Calculated properties

Within r2SCAN, one Ar atom captured by the Sc monovacancy in Sc-Al compound ScAl (Pm3̄m, No. 221) (Ar with 8 Al and 6 Sc neighbors) is found to have a vibrational energy ħω of Ar in the fixed host (lowest of three modes) of 18 meV, a vibrational energy ħω of Ar in the fixed host (middle of three modes) of 19 meV and a vibrational energy ħω of Ar in the fixed host (highest of three modes) of 20 meV.